PET-OMat-S (machine-learned potential) gives SrPd5Ge2 (space group Immm) ((001)-plane biaxial strain: +1.2%) an atomic volume of 18.6 Å³ per atom.